First-principles data

1. amorphous multicomponent oxide with In, Ga and Zn cations in a mole ratio of 3:2:1, Ga atom (bonded to 4 O; 3.96 Å from the defect) at an O vacancy holding one H (charge +1; as H on metal; the missing O was bonded to 1 In, 1 Ga and 2 Zn; nearest metals In at 2.0 Å, Zn at 2.1 Å, Zn at 2.3 Å, Ga at 2.5 Å and In at 3.6 Å): LAK on r2SCAN geometries (remark: such values missed their lab check; a learned potential made the glass; includes a lasting rearrangement of the glass) ⁷¹Ga quadrupole coupling C_Q (eQV_zz/h) -15.4 MHz
2. single Sn adatom on the W(211) surface: transition-state theory on RPBE with PBEsol's prefactor (remark: the same calculation in r2SCAN+rVV10 missed its lab check on barriers) site-to-site jump frequency per path along the second-easiest direction at 25 °C 2.1e-10 s⁻¹, site-to-site jump frequency per path along the second-easiest direction at 100 °C 5.7e-06 s⁻¹, site-to-site jump frequency per path along the second-easiest direction at 250 °C 0.66 s⁻¹, site-to-site jump frequency per path along the second-easiest direction at 400 °C 430 s⁻¹